DFT results

Calculations on an O atom (bonded to 4 In; to 3 In without the defect; 2.68 Å from the defect) at interstitial H (charge -1; as a hydroxyl; nearest metals In at 2.4 Å, In at 2.5 Å, In at 2.6 Å, In at 2.8 Å and In at 3.1 Å) in amorphous In₂O₃ with HSE06 on r2SCAN geometries (remark: such values missed their lab check; a learned potential made the glass; the structure isn't a minimum in HSE06; metals trap two of the electrons, and in HSE06 such forms are almost never as stable as charge +1; includes a lasting rearrangement of the glass) yield a ¹⁷O quadrupolar coupling constant C_Q of 3.63 MHz.

Calculations on an O atom (bonded to 2 In and 1 Ga; 2.23 Å from the defect) at interstitial H (charge +1; as a hydroxyl; nearest metals Ga at 2.5 Å, Ga at 2.6 Å, In at 2.7 Å, In at 3.0 Å and In at 3.0 Å) in amorphous In-Ga-O with In:Ga = 1:1 with LAK on r2SCAN geometries (remark: such values missed their lab check; a learned potential made the glass) yield a ¹⁷O quadrupolar coupling constant C_Q of 5.01 MHz.

With HSE06 on r2SCAN geometries, we obtain for an O atom (bonded to 3 Ga at 1.85 to 1.89 Å) in amorphous Ga₂O₃ (defect-free, quenched sample 4) (remark: such values missed their lab check; a learned potential made the glass) a ¹⁷O quadrupolar coupling constant C_Q of 5.64 MHz.

With r2SCAN meta-GGA, we obtain for an O atom (bonded to 3 Ga and 1 Zn; 3.80 Å from the defect) at interstitial H (charge +1; as a hydroxyl; nearest metals Ga at 2.4 Å, Zn at 2.5 Å, Zn at 2.5 Å, Zn at 2.6 Å and Zn at 2.8 Å) in amorphous Ga-Zn-O with Ga:Zn = 1:2 (remark: such values missed their lab check; a learned potential made the glass; includes a lasting rearrangement of the glass) a ¹⁷O quadrupolar coupling constant C_Q of 2.02 MHz and an EFG asymmetry parameter η of 0.80.

With LAK on r2SCAN geometries, we obtain for an O atom (bonded to 1 In, 2 Ga and 1 Zn at 1.87 to 2.32 Å) in amorphous In-Ga-Zn oxide (In:Ga:Zn = 2:1:1) (defect-free, quenched sample 7) (remark: such values missed their lab check; a learned potential made the glass) a ¹⁷O quadrupolar coupling constant C_Q of 2.75 MHz.

Calculations on an O atom (bonded to 1 In and 3 Zn at 1.95 to 2.13 Å) in amorphous oxide with a metal composition of In:Ga:Zn = 5:1:6 (defect-free, quenched sample 1) with r2SCAN meta-GGA (remark: such values missed their lab check; a learned potential made the glass) yield a ¹⁷O quadrupolar coupling constant C_Q of -3.02 MHz and an EFG asymmetry parameter η of 0.76.

Calculations on an O atom (bonded to 2 Ga and 1 Zn; 3.29 Å from the defect) at an O vacancy (charge 0; the missing O was bonded to 1 In and 2 Ga; nearest metals Ga at 1.4 Å, Ga at 1.7 Å, In at 2.3 Å, Ga at 3.5 Å and Zn at 3.6 Å) in amorphous oxide with a metal composition of In:Ga:Zn = 2:3:1 with LAK on r2SCAN geometries (remark: such values missed their lab check; a learned potential made the glass; the sign means little, as η is near 1) yield a ¹⁷O quadrupolar coupling constant C_Q of -4.61 MHz.

With LAK on r2SCAN geometries, we obtain for an O atom (bonded to 2 In and 1 Ga at 1.93 to 2.16 Å) in amorphous In-Ga-Zn oxide (In:Ga:Zn = 4:2:3) (defect-free, quenched sample 6) (remark: such values missed their lab check; a learned potential made the glass) a ¹⁷O quadrupolar coupling constant C_Q of 3.96 MHz.

Calculations on an O atom (bonded to 1 In, 1 Ga and 1 Zn at 1.83 to 2.16 Å) in reduced-density amorphous InGaZnO₄ (ρ = 5.24 g cm⁻³) (defect-free, quenched sample 6) with LAK on r2SCAN geometries (remark: such values missed their lab check; a learned potential made the glass) yield a ¹⁷O quadrupolar coupling constant C_Q of 4.70 MHz.

With LAK on r2SCAN geometries, we obtain for an O atom (bonded to 2 In and 1 Ga at 1.88 to 2.07 Å) in amorphous oxide with a metal composition of In:Ga:Zn = 10:1:1 (defect-free, quenched sample 4) (remark: such values missed their lab check; a learned potential made the glass) a ¹⁷O quadrupolar coupling constant C_Q of 5.85 MHz.

With HSE06 on r2SCAN geometries, we obtain for an O atom (bonded to 2 Ga and 1 Zn; 3.57 Å from the defect) at interstitial H (charge -1; as a hydroxyl; nearest metals Ga at 2.4 Å, Ga at 2.4 Å, Ga at 2.4 Å, Ga at 2.5 Å and Ga at 2.8 Å) in amorphous In-Ga-Zn oxide (In:Ga:Zn = 1:4:1) (remark: such values missed their lab check; a learned potential made the glass; it may ionize in a larger cell; metals trap two of the electrons, and in HSE06 such forms are almost never as stable as charge +1) a ¹⁷O quadrupolar coupling constant C_Q of 5.04 MHz.

Calculations on an O atom (bonded to 1 In and 2 Ga; 2.90 Å from the defect) at an O vacancy (charge 0; the missing O was bonded to 2 In and 2 Ga; nearest metals Ga at 1.8 Å, In at 1.8 Å, Ga at 2.2 Å, In at 2.8 Å and Ga at 3.5 Å) in amorphous In-Ga-O with In:Ga = 1:2 with LAK on r2SCAN geometries (remark: such values missed their lab check; a learned potential made the glass; includes a lasting rearrangement of the glass) yield a ¹⁷O quadrupolar coupling constant C_Q of 4.95 MHz.

With r2SCAN meta-GGA, we obtain for an O atom (bonded to 2 In and 2 Zn; 2.58 Å from the defect) at an O vacancy (charge +2; the missing O was bonded to 2 In and 2 Zn; nearest metals Zn at 2.2 Å, In at 2.4 Å, In at 2.5 Å, Zn at 2.7 Å and Ga at 3.4 Å) in amorphous oxide with a metal composition of In:Ga:Zn = 3:1:1 (remark: such values missed their lab check; a learned potential made the glass) a ¹⁷O quadrupolar coupling constant C_Q of 1.87 MHz and an EFG asymmetry parameter η of 0.67.

Calculations on an O atom (bonded to 2 In and 1 Ga; to 3 In and 1 Ga without the defect; 3.62 Å from the defect) at interstitial H (charge -1; as H on metal; nearest metals In at 1.8 Å, In at 2.1 Å, In at 3.1 Å, In at 3.5 Å and In at 3.7 Å) in amorphous In-Ga oxide (In:Ga = 3:1) with LAK on r2SCAN geometries (remark: such values missed their lab check; a learned potential made the glass; usually not the lowest form at this charge) yield a ¹⁷O quadrupolar coupling constant C_Q of 4.21 MHz.

Calculations on an O atom (bonded to 2 Ga and 1 Zn; 3.13 Å from the defect) at an O vacancy (charge +2; the missing O was bonded to 1 Ga and 3 Zn; nearest metals Zn at 2.0 Å, Zn at 2.3 Å, Zn at 2.5 Å, Ga at 3.2 Å and Ga at 3.2 Å) in amorphous Ga-Zn-O with Ga:Zn = 1:1 with HSE06 on r2SCAN geometries (remark: such values missed their lab check; a learned potential made the glass; includes a lasting rearrangement of the glass) yield a ¹⁷O quadrupolar coupling constant C_Q of 5.21 MHz.

With HSE06 on r2SCAN geometries, we obtain for an O atom (bonded to 2 In and 1 Ga; 2.90 Å from the defect) at an O vacancy holding two H (charge +2; as one H on metal and a hydroxyl; the missing O was bonded to 2 In and 1 Ga; nearest metals Ga at 1.9 Å, In at 2.1 Å, In at 2.2 Å, Ga at 3.2 Å and Ga at 3.2 Å) in amorphous oxide with a metal composition of In:Ga:Zn = 1:3:2 (remark: such values missed their lab check; a learned potential made the glass) a ¹⁷O quadrupolar coupling constant C_Q of 5.29 MHz.